Calculated properties

Q: What does HISS give for N_O accompanied by added F near the interface of an a-SiO2 layer on a-InGaZnO4 (model #2) (6.4 Å into the a-InGaZnO4 from interface 1) (remark: one site in one model; a metastable level in HSE06; the glass itself may hold the carrier; includes a wider rearrangement of the stack; an unsure charge correction; the same calculation in HSE06 missed its lab check)?
A: The transition level above valence band of amorphous InGaZnO4 (+3/+2) is 2.69 eV.

Q: What does HSE give for oxygen vacancy with incorporated sulfur near the interface between amorphous Al2O3 and the amorphous InGaZnO4 beneath it (0.4 Å into the a-Al2O3 from interface 2) (remark: one site in one model; includes a wider rearrangement of the stack; its depth differs with its charge; this method missed its lab check)?
A: The transition level above valence band of amorphous InGaZnO4 (+4/+2) is 1.27 eV.

Task: estimate the HSE result for an O vacancy near the interface of amorphous HfO2 on amorphous InGaZnO4 (2.4 Å into the amorphous InGaZnO4 from interface 1) (remark: one site in one model; one charge is only metastable; the glass itself may hold the carrier; includes a wider rearrangement of the stack; a lower structure may be missing; this method missed its lab check).
Answer: transition level above valence band of amorphous InGaZnO4 (+2/+1) 3.58 eV and transition level above valence band of amorphous InGaZnO4 (+2/0) 2.98 eV